Simulation summary

crystal	case	functional	remark	result
amorphous InGaZnO₄ quenched at 270 K/ps	O atom (neighbours Ga at 1.87 Å (which has 5 O), In at 2.05 Å (5 O), In at 2.14 Å (6 O); 1.94 Å from the defect) at an O vacancy (charge +2; the missing O was bonded to 3 In; nearest metals In at 2.3 Å, In at 2.5 Å, In at 2.7 Å, In at 3.2 Å and Ga at 3.5 Å)	LAK ΔSCF on r²SCAN geometries	not checked against measurements; a learned potential made the glass; without the cell's charged background, about 0.2 eV higher per unit of positive charge	core-level O 1s binding-energy shift (relative to its element's mean in the defect-free film) -0.63 eV
amorphous SiO2 of ordinary density, built by bond switching	one CH4 molecule, at one cell's bottleneck, in a ring of 10 Si and 10 O atoms, centred 2.54 Å from the nearest atom of the undisturbed glass, closest contact H to O 2.16 Å	PBE0-D3(BJ) on r²SCAN+rVV10 geometries	not checked against measurements; the glass is a bond-switching model	barrier to permeation (highest point of the easiest path through the glass, relative to the free gas) 0.51 eV; barrier to diffusion (highest point of the easiest path through the glass, relative to the lowest site) 0.80 eV
baddeleyite-type HfO₂	Nb-for-Hf substitution (Nb_{Hf}), total magnetic moment 0 μB for q = +1 and 1 μB for q = 0	DFT-r2SCAN	the host also self-traps holes; such values missed their lab check	emission width at 0 K (hole capture at charge 0) 0.53 eV